According to r2SCAN with independent particles and HSE06's gap, at 589 nm, NaHg2InO4 (C2/m) (gap: HSE06, wavelength: 589, thickness: 500) has a n at 589 nm (for ħω < direct Eg) of 2.17 and a refractive-index anisotropy Δn at 589 nm (when below the direct energy gap) of 0.396.
At the r2SCAN with independent particles and HSE06's gap, at 589 nm level, SrCu2O2 (I4_1/amd) (gap: HSE06, wavelength: 589, thickness: 500) shows a n at 589 nm (for ħω < direct Eg) of 2.35 and a refractive-index anisotropy Δn at 589 nm (when below the direct energy gap) of 0.078.
At the r2SCAN with independent particles and HSE06's gap, at 589 nm level, GeBrCl4 (P-3) (gap: HSE06, wavelength: 589, thickness: 500) shows a n at 589 nm (for ħω < direct Eg) of 1.65 and a refractive-index anisotropy Δn at 589 nm (when below the direct energy gap) of 0.107.
According to r2SCAN with independent particles and r2SCAN's gap, at 589 nm, Li2MgGeS4 (P-42m) (gap: own, wavelength: 589, thickness: 500) has a n at 589 nm (for ħω < direct Eg) of 1.95 and a refractive-index anisotropy Δn at 589 nm (when below the direct energy gap) of 0.054.
According to r2SCAN with independent particles and r2SCAN's gap, at 589 nm, KTaN2 (I-42d) (gap: own, wavelength: 589, thickness: 500) has a n at 589 nm (for ħω < direct Eg) of 2.50 and a refractive-index anisotropy Δn at 589 nm (when below the direct energy gap) of 0.037.
According to r2SCAN with independent particles and HSE06's gap, at 589 nm, delafossite CuGaO2 (R-3m) (gap: HSE06, wavelength: 589, thickness: 500) has a n at 589 nm (for ħω < direct Eg) of 2.21 and a refractive-index anisotropy Δn at 589 nm (when below the direct energy gap) of 0.274.
At the r2SCAN with independent particles and HSE06's gap, at 589 nm level, BiGeSbO6 (P312) (gap: HSE06, wavelength: 589, thickness: 500) shows a n at 589 nm (for ħω < direct Eg) of 2.15 and a refractive-index anisotropy Δn at 589 nm (when below the direct energy gap) of 0.003.
At the r2SCAN with independent particles and HSE06's gap, at 589 nm level, NaInZrBr6 (R3) (gap: HSE06, wavelength: 589, thickness: 500) shows a n at 589 nm (for ħω < direct Eg) of 2.29 and a refractive-index anisotropy Δn at 589 nm (when below the direct energy gap) of 0.249.
At the r2SCAN with independent particles and HSE06's gap, at 589 nm level, K12Ti2SiS12 (P-42_1c) (gap: HSE06, wavelength: 589, thickness: 500) shows a n at 589 nm (for ħω < direct Eg) of 2.00 and a refractive-index anisotropy Δn at 589 nm (when below the direct energy gap) of 0.035.
At the r2SCAN+rVV10 with independent particles and HSE06's gap, at 589 nm level, Bi4O7 (P-1) (gap: HSE06, wavelength: 589, thickness: 500) shows a n at 589 nm (for ħω < direct Eg) of 2.60 and a refractive-index anisotropy Δn at 589 nm (when below the direct energy gap) of 0.105.
At the r2SCAN+rVV10 with independent particles and HSE06's gap, at 589 nm level, NaPa3O8 (C2/m) (gap: HSE06, wavelength: 589, thickness: 500) shows a n at 589 nm (for ħω < direct Eg) of 2.24 and a refractive-index anisotropy Δn at 589 nm (when below the direct energy gap) of 0.079.
According to r2SCAN with independent particles and HSE06's gap, at 589 nm, Ag2WO4 (P1) (gap: HSE06, wavelength: 589, thickness: 500) has a n at 589 nm (for ħω < direct Eg) of 2.25 and a refractive-index anisotropy Δn at 589 nm (when below the direct energy gap) of 0.055.